* monoclinic BeLi2GeO4 (Pc, no. 7): GGA-PBE magnetic moment 0.00 μB/atom
* cubic PdHgCs2Cl6 (Fm-3m, no. 225): r²SCAN+rVV10 density 4.81 g/cm³, energy above competing phases 27 meV/atom, cohesive energy 2.92 eV/atom, states at Fermi level 0.10 per eV per atom